Computed values

Formula  Space group  Functional  Bulk modulus [GPa]
tetragonal ordered Sn₀.₁₂₅Si₀.₈₇₅  No. 121  PBE  79